compound, symmetry, theory, remark, result
Al₂CuAgS₄, "I-42m, #121", PET-OMat-S+D3(BJ) (machine-learned potential), -, lowest optical phonon at the zone centre (negative if imaginary) 61.94 cm⁻¹; mean lattice thermal conductivity at 300 K 2.264 W/(m K); lattice thermal conductivity across the c axis at 300 K 2.894 W/(m K); lattice thermal conductivity along the c axis at 300 K 1.006 W/(m K); mean lattice thermal conductivity at 300 K with a single isotope of each element 2.272 W/(m K)
MgCdHg2Te4, Pm, DFT-LDA, -, calculated smallest direct gap 0.240 eV
GaRhRuZr, "F-43m, #216", DFT (PBEsol), without LO-TO splitting, highest zone-center phonon 215 cm⁻¹
AlIrMo₄Nb₂, "Pm, #6", SOGGA11, -, density of states within about 0.2 eV of the Fermi level 1.149 states/eV per atom